Simulation summary

| Compound | System | Method | Remark | Surface formation energy (mean of both faces, relative to the crystal and free NH3 at 0 K) [J/m^2] | Relative energy ΔE taking the bulk m-phase (P21/c) and isolated NH3 at 0 K as zero [meV per cation] | [E(slab + n NH3) − E(bare slab) − n E(NH3)]/n [eV] |
|---|---|---|---|---|---|---|
| m-HfO2 (-101) slab in vacuum (P21/c, 8 cation layers) | 3 NH3(ads) per side per cell, cell area 35 Å² | LDA on r2SCAN+rVV10 geometries | not checked against measurements | -0.02 | -6.3 | -1.253 |